Computed values

LAK predicts that ZnHfO3 (R-3) has a ΔEf of -2.99 eV atom⁻¹. LDA gives In3Zn3Pt2PdZr3 (Imm2) (20 GPa) an electronic DOS in a window of about ±0.4 eV centered on the Fermi energy of 0.347 states/eV per atom. TM gives Fe2CoIr6 (P-31m) (+4.5% biaxial strain in the (0001) plane) a total magnetic moment per atom of 0.84 μB/atom. AM05 predicts that Co3V2 (I4/mmm) (16 GPa) has a cell volume per atom of 10.4 Å³/atom. HSE06 predicts that Cu8Rh (I4/mmm) has a cell volume per atom of 12.2 Å³/atom. r2SCAN predicts that Rh6La2BC (Fm-3m) has a bulk modulus K of 184 GPa. optB88-vdW predicts that Mg2AuAs (Fm-3m) has a ΔEf of -0.49 eV atom⁻¹. r2SCAN gives Be2Cd2ZnTe5 (R3m) a cell volume per atom of 28.7 Å³/atom. HSE12s gives CdAu2Sc (Fm-3m) (in the CeAu2Cd lattice) a theoretical energy band gap of 0.00 eV. optPBE-vdW predicts that Ba2Br5 (Ibam) (biaxial ε∥ = -1.5%, (001) plane) (remark: doubtful) has an electronic DOS in a window of about ±0.4 eV centered on the Fermi energy of 0.265 states/eV per atom. r2SCAN predicts that MoY6O12 (R-3) ([11-20], [1-100] shear strain component = +3%) has a theoretical energy band gap of 2.62 eV. PBE0 gives PbCdO3 (R-3) a theoretical Eg^dir of 1.808 eV. r²SCAN+SOC gives ZrSc2In2 (I4/mmm) a theoretical energy band gap of 0.00 eV. PBEsol predicts that ZnPd5Se (P4/mmm) has a ΔEf of -0.33 eV atom⁻¹. PET-OMAD-S (machine-learned potential) gives ZnTaSi2 (P4/mmm) a cell volume per atom of 14.4 Å³/atom. r2SCAN gives Al3Ga4PAs6 (R3m) (-1.5% axial strain in the [0001] direction) a theoretical Eg^dir of 1.376 eV. B3LYP+SOC gives BaN6 (Fddd) (remark: without LO-TO splitting) an ω_max(Γ) of 2158 cm-1. PBEsol gives Sn2Pb3S4Se (R3m) (biaxial ε∥ = +1.6%, (0001) plane) a cell volume per atom of 25.7 Å³/atom. r2SCAN predicts that ScGaMgSe2Te2 (C2) has a hole effective mass (harmonic mean over directions) of 0.831 m₀. BLYP predicts that Mo2VHf2 (R-3m) has an electronic DOS in a window of about ±0.2 eV centered on the Fermi energy of 1.192 states/eV per atom. PET-MAD-S 1.6 (machine-learned potential) gives In2Al2N3As (Pm) (-2% biaxial strain in the (001) plane) (remark: without LO-TO splitting) an ω_max(Γ) of 675 cm-1. r2SCAN gives Ga3BP4 (R3m) (remark: without LO-TO splitting) an ω_max(Γ) of 724 cm-1. r2SCAN predicts that TaNi6Sn (P4/mmm) (-2% biaxial strain in the (110) plane) has a strain component in the direction normal to (110) of 1.718 %. BLYP predicts that Al2AgCuO4 (I-4) (remark: doubtful: the cell and its end members may not have kept one structure) has an energy relative to the composition-weighted average of AgAlO2 and CuAlO2 in their I-42d forms of 23.54 meV atom⁻¹.